First-principles data

Within DFT (LDA), neutral antisite scandium on the indium sublattice (Sc_In) (site 2 of 2) in Al₄In₃N₈Sc (C2, #5) (32 atoms per supercell, pure elements as reference) (remark: doubtful: it includes the strain energy of another functional's geometry) is found to have a formation energy of -3.22 eV.
Within PET-OMAD-S (machine-learned potential), neutral antisite magnesium on the scandium sublattice (Mg_Sc) (8-fold site) in Mg₅Sc₃ (I4/mmm, #139) (32-atom supercell, Mg-rich conditions) is found to have a formation energy of 0.18 eV.
A neutral lithium interstitial (Liᵢ) in O₅Ta₂ (Cmmm, #65) (28 atoms per supercell, pure elements as reference) was studied in hybrid DFT (HSE06) (remark: doubtful: it includes the strain energy of another functional's geometry), where its formation energy equals -1.13 eV.
Within DFT-PBEsol, a neutral N vacancy in CaInN (P4/nmm) (24-atom cell, from the pure elements) is found to have a formation energy of 0.39 eV.
Neutral antisite vanadium on the ruthenium sublattice in RuTiV₂ (F4̄3m, #216) (32 atoms per supercell, pure elements as reference) was studied in LAK (remark: doubtful: it includes the strain energy of another functional's geometry), where its formation energy equals 1.30 eV.
A neutral S vacancy (3-fold site) in K2TiS3 (C2/c) (24-atom cell, from the pure elements) was studied in PET-OMat-S+D3(BJ) (machine-learned potential), where its formation energy equals 3.04 eV.
Within hybrid DFT (HSE06), a neutral vacancy on the bromine sublattice (V_Br) in Br₄I₂PdRb₂ (I4/mmm, #139) (36 atoms per supercell, pure elements as reference) (remark: doubtful: it includes the strain energy of another functional's geometry) is found to have a formation energy of 1.43 eV.
Within r2SCAN+SOC, a neutral vacancy on the gold sublattice (V_Au) (4-fold site) in AgAu₃La₂Sn₄ (P4̄m2, #115) (30 atoms per supercell, pure elements as reference) (remark: doubtful: it includes the strain energy of another functional's geometry) is found to have a formation energy of 1.20 eV.
Neutral antisite tellurium on the sulfur sublattice (Te_S) (site 2 of 2) in ordered ZnS₀.₇₅Te₀.₂₅ (P4̄m2, #115) (32 atoms per supercell, pure elements as reference) was studied in DFT (r2SCAN), where its formation energy equals 1.22 eV.
Within DFT (r2SCAN), a neutral hydrogen interstitial (Hᵢ) in NbSi₂Zr₂ (P4/mbm, #127) (30 atoms per supercell, pure elements as reference) is found to have a formation energy of -0.87 eV.
Within MACE-MPA-0 (machine-learned potential), neutral antisite tin on the germanium sublattice (Sn_Ge) (site 2 of 7) in ordered Sn₀.₃₇₅Ge₀.₄₃₇₅Si₀.₁₈₇₅ (Pm, #6) (32 atoms per supercell, pure elements as reference) is found to have a formation energy of 0.02 eV.
A neutral vacancy on the gallium sublattice (V_Ga) (4-fold site) in Ga₄MgO₈Zn (C2/m, #12) (28 atoms per supercell, pure elements as reference) was studied in hybrid DFT (HSE06) (remark: doubtful: it includes the strain energy of another functional's geometry), where its formation energy equals 10.03 eV.
Within DFT-PBEsol, a neutral Cu vacancy in AgCuAl6 (Fm-3m) (32-atom cell, from the pure elements) is found to have a formation energy of 0.77 eV.
Neutral antisite rhodium on the hafnium sublattice (Rh_Hf) in Hf₂RhV₃ (R3̄m, #166) (24 atoms per supercell, pure elements as reference) was studied in DFT-PBEsol, where its formation energy equals 0.83 eV.
Within hybrid DFT (HSE06), neutral antisite scandium on the gallium sublattice (Sc_Ga) in Ga₂GeO₈Sc₂ (C2/m, #12) (26 atoms per supercell, pure elements as reference) (remark: doubtful: it includes the strain energy of another functional's geometry) is found to have a formation energy of -4.27 eV.
Within DFT (r2SCAN), a neutral La interstitial in La13Zn2 (P-1) (30-atom cell, La-rich) is found to have a formation energy of 0.78 eV.
Within SevenNet-l3i5 (machine-learned potential), neutral antisite zinc on the germanium sublattice (Zn_Ge) in CaGeZn (P6₃/mmc, #194) (24 atoms per supercell, pure elements as reference) is found to have a formation energy of 0.89 eV.
Within MACE-MPA-0 (machine-learned potential), a neutral vacancy on the tellurium sublattice (V_Te) in CrPd₅Te (P4/mmm, #123) (28 atoms per supercell, pure elements as reference) (remark: not the ground state) is found to have a formation energy of 2.35 eV.
Within DFT (r2SCAN), neutral antisite titanium on the nickel sublattice (Ti_Ni) in Cu₂HfIn₂Ni₂Ti (P4̄m2, #115) (32 atoms per supercell, pure elements as reference) is found to have a formation energy of 1.43 eV.
Within HSE06+D3(BJ), a neutral hydrogen interstitial (Hᵢ) in TeZn (P3̄m1, #164) (36-atom supercell, Zn-rich conditions) (remark: doubtful: it includes the strain energy of another functional's geometry) is found to have a formation energy of 2.19 eV.
Within DFT (r2SCAN), a neutral vacancy on the titanium sublattice (V_Ti) (site 1 of 6) in C₃Cr₂N₅Ti₆ (P1, #1) (32 atoms per supercell, pure elements as reference) is found to have a formation energy of 5.62 eV.
A neutral vacancy on the nitrogen sublattice (V_N) in NTi₃Zr (Pm3̄m, #221) (35 atoms per supercell, pure elements as reference) was studied in DFT-PBEsol, where its formation energy equals 4.14 eV.
Within vdW-DF-cx, neutral antisite niobium on the tantalum sublattice (Nb_Ta) in NbRu₃TaTi (P4mm, #99) (24 atoms per supercell, pure elements as reference) (remark: doubtful: it includes the strain energy of another functional's geometry) is found to have a formation energy of 0.38 eV.
Within DFT (LDA), a neutral Cu interstitial in Hf2Se3Te (Cm) (36-atom cell, from the pure elements) (remark: doubtful: it includes the strain energy of another functional's geometry) is found to have a formation energy of 0.78 eV.
A neutral La vacancy (next to 3 Bi and 3 Te) in La8Bi3Te4Se (R-3m) (32-atom cell, from the pure elements) was studied in PET-MAD-S 1.6 (machine-learned potential), where its formation energy equals 2.25 eV.
Within hybrid DFT (HSE06), neutral antisite aluminum on the platinum sublattice (Al_Pt) (next to 8 Al and 2 Ir) in Al₈CuIrPt₂ (C222, #21) (36 atoms per supercell, pure elements as reference) (remark: doubtful: it includes the strain energy of another functional's geometry) is found to have a formation energy of 1.55 eV.
A neutral vacancy on the sulfur sublattice (V_S) (next to 6 Pb) in MgPb₃S₄ (R3̄m, #166) (32 atoms per supercell, pure elements as reference) was studied in DFT (LDA) (remark: doubtful: it includes the strain energy of another functional's geometry), where its formation energy equals 2.43 eV.
A neutral vacancy on the aluminum sublattice (V_Al) in Al₂C₅Si₂Zr₂ (R3̄m, #166) (33 atoms per supercell, pure elements as reference) was studied in hybrid DFT (HSE06) (remark: doubtful: it includes the strain energy of another functional's geometry), where its formation energy equals 4.59 eV.
A neutral vacancy on the selenium sublattice (V_Se) (site 1 of 5) in Se₅SnTe₅Zr₄ (P3m1, #156) (45 atoms per supercell, pure elements as reference) was studied in SevenNet-0 (machine-learned potential) (remark: doubtful: it includes the strain energy of another functional's geometry), where its formation energy equals 2.64 eV.
Within DFT (LDA), a neutral boron interstitial (Bᵢ) in AlSiY (P31m, #157) (27 atoms per supercell, pure elements as reference) (remark: doubtful: it includes the strain energy of another functional's geometry) is found to have a formation energy of 0.45 eV.
Within DFT (r2SCAN), a neutral Sc vacancy in MgSc2In (Pmmm) (32-atom cell, from the pure elements) is found to have a formation energy of 1.75 eV.
Within PET-OMAD-S (machine-learned potential), a neutral vacancy on the aluminum sublattice (V_Al) (next to 4 As) in Al₄As₃N (C2, #5) (48 atoms per supercell, pure elements as reference) is found to have a formation energy of 2.29 eV.